Computed values

| crystal | space group | case | expt. | theory | theoretical band gap [eV] |
|---|---|---|---|---|---|
| Pd3Cu | P6_3/mmc | (0001) facet, 8.9-Å-thick slab | - | r²SCAN+SOC | 0.00 |
| Pt2Sn3 | R-3c | (10-11) facet, 11.1-Å-thick slab | - | HSE06 hybrid DFT | 0.00 |
| Zr2FeSi2 | P4/mbm | (100) facet, 9.2-Å-thick slab | - | HSE06 hybrid DFT | 0.00 |
| Co2PdSe4 | C2/m | - | - | HSE06 hybrid DFT | 0.00 |
| Na2CuF4 | P21/c | - | - | DFT (PBEsol) | 0.86 |
| Cu7GaAl4 | P-1 | (001) facet, 6.3-Å-thick slab | - | DFT (PBEsol) | 0.00 |
| In2GaP2As | Cm | (010) facet, 8.2-Å-thick slab | - | HSE06 hybrid DFT | 1.88 |
| Nb3Al2 | P4/mbm | - | - | HSE06 hybrid DFT | 0.00 |
| SnSi4CGe4 | P1 | - | - | HSE06 hybrid DFT | 0.84 |
| LaIr2Ga2 | P4/nmm | (100) surface, 8.5 Å film | - | DFT (PBEsol) | 0.00 |
| InSiS3 | - | sheet | - | HSEsol | 2.82 |
| WO3 | Pm-3m | - | WO3 (monoclinic, P21/c): band gap = 2.8 eV | HSE06 hybrid DFT | 1.67 |